Q: What does DFT (r2SCAN) give for CaAgAl3 in Cmcm, #63?
A: The C44 is 38.0 GPa, the C55 is 36.9 GPa and the C66 is 41.7 GPa.

Q: What does r2SCAN+rVV10 give for CaAgCl4 in I41md, #109?
A: The average QTAIM charge of Ag is 0.87 e, the average QTAIM charge of Ca is 1.61 e and the average QTAIM charge of Cl is -0.62 e.

Q: What does DFT (r2SCAN) give for ordered Ba1.5Sr0.5YSbO6 in R3, #146?
A: The calculated bandgap energy is 4.75 eV.

Task: estimate the r2SCAN+U result for BaMn(PO4)2 in P-3, #147.
Answer: 5p orbital population per Ba atom (occupied states) 6.0, VBM-referenced center of mass of the occupied Ba 5p partial DOS -9.97 eV, 3d orbital population per Mn atom (occupied states) 4.7, VBM-referenced center of mass of the occupied Mn 3d partial DOS -4.11 eV, 3p orbital population per P atom (occupied states) 1.0 and VBM-referenced center of mass of the occupied P 3p partial DOS -4.85 eV

Q: What does DFT (r2SCAN) give for La2MoO6 in I41/acd, #142?
A: The average QTAIM charge of La is 2.18 e, the average QTAIM charge of Mo is 2.75 e and the average QTAIM charge of O is -1.18 e.

Q: What does r2SCAN+rVV10 give for Cs5NaBr6 in C2/m?
A: The E_f is -1.95 eV atom⁻¹.

Task: estimate the r2SCAN+rVV10 result for Mg3In2F8 in C2/m, #12.
Answer: average atomic basin volume of magnesium from Bader analysis 4.4 Å³, average atomic basin volume of indium from Bader analysis 35.8 Å³ and average atomic basin volume of fluorine from Bader analysis 15.5 Å³

Task: estimate the DFT (r2SCAN) result for TiPtZnAl in F-43m, #216.
Answer: ε2^inter(3 eV) 16 and ε2^inter(5 eV) 19

Task: estimate the hybrid DFT (HSE06) result for CuMnBr6 in P-1, #2.
Answer: maximum magnitude of the atomic-sphere moment μ(Mn) 3.93 μ_B

Task: estimate the DFT (r2SCAN) result for Ba6Ag5Zn in Cmmm.
Answer: reflectance (λ = 450 nm) 51 %, reflectance (λ = 550 nm) 34 %, reflectance (λ = 633 nm) 25 % and reflectance (λ = 650 nm) 26 %

Task: estimate the DFT (r2SCAN) result for Hf2PdSb in P21/m, #11.
Answer: N(EF) including spin-orbit coupling 0.55 per eV per atom

Q: What does hybrid DFT (HSE06) give for CaYP7O20 in C2/c, #15?
A: The calculated direct band gap is 7.45 eV and the calculated energy gap including spin-orbit interaction is 7.41 eV.